compound; system; theory; remark; A_iso(183W) of the atom with the highest spin population, q = +3 [MHz]
W on In's site with added H near the interface of amorphous Al2O3 on bixbyite In2O3(001); 0.9 Å into the bixbyite In2O3 from interface 1; HSE06; "one site in one model; the passivant doesn't stay bonded at the defect; its depth differs with its charge; this method missed its lab check"; -128.8